DFT results

[r2SCAN+rVV10] amorphous 55Al2O3-45HfO2 (mol%) (remark: a learned potential made the glass): Cahill-Pohl minimum thermal conductivity at 300 K = 1.2 W/(m K), Cahill-Pohl minimum thermal conductivity at high temperature = 1.4 W/(m K), longitudinal speed of sound = 6.06 km/s, transverse speed of sound = 3.23 km/s
[r2SCAN+rVV10] a-Ge39Sb12Se27S22 (remark: a learned potential made the glass; its conductivities tend to be high): Cahill-Pohl minimum thermal conductivity at 300 K = 0.38 W/(m K), Cahill-Pohl minimum thermal conductivity at high temperature = 0.39 W/(m K), longitudinal speed of sound = 2.90 km/s, transverse speed of sound = 1.64 km/s
[r2SCAN+rVV10] amorphous 12.2Y2O3–22Al2O3–65.8SiO2 (mol%) (remark: a learned potential made the glass): Cahill-Pohl minimum thermal conductivity at 300 K = 1.1 W/(m K), Cahill-Pohl minimum thermal conductivity at high temperature = 1.3 W/(m K), longitudinal speed of sound = 6.17 km/s, transverse speed of sound = 3.50 km/s
[r2SCAN+rVV10] amorphous Zn49In39Al12 oxide (remark: a learned potential made the glass): Cahill-Pohl minimum thermal conductivity at 300 K = 0.93 W/(m K), Cahill-Pohl minimum thermal conductivity at high temperature = 1.0 W/(m K), longitudinal speed of sound = 5.12 km/s, transverse speed of sound = 2.56 km/s
[r2SCAN+rVV10] a-B55C45 (mass density 1.719 g cm⁻³) (remark: a learned potential made the glass): Cahill-Pohl minimum thermal conductivity at 300 K = 1.6 W/(m K), Cahill-Pohl minimum thermal conductivity at high temperature = 2.6 W/(m K), longitudinal speed of sound = 10.7 km/s, transverse speed of sound = 6.06 km/s
[r2SCAN+rVV10] amorphous 68.4SiO2-19.7Al2O3-11.8Y2O3 (mol%) (remark: a learned potential made the glass): Cahill-Pohl minimum thermal conductivity at 300 K = 1.1 W/(m K), Cahill-Pohl minimum thermal conductivity at high temperature = 1.3 W/(m K), longitudinal speed of sound = 6.23 km/s, transverse speed of sound = 3.46 km/s
[r2SCAN+rVV10] amorphous 81.8In2O3-18.2ZnO (mol%) (remark: a learned potential made the glass): Cahill-Pohl minimum thermal conductivity at 300 K = 0.82 W/(m K), Cahill-Pohl minimum thermal conductivity at high temperature = 0.90 W/(m K), longitudinal speed of sound = 4.58 km/s, transverse speed of sound = 2.29 km/s
[r2SCAN+rVV10] a-Ge25S67Se8 (remark: a learned potential made the glass; its conductivities tend to be high): Cahill-Pohl minimum thermal conductivity at 300 K = 0.30 W/(m K), Cahill-Pohl minimum thermal conductivity at high temperature = 0.30 W/(m K), longitudinal speed of sound = 2.45 km/s, transverse speed of sound = 1.30 km/s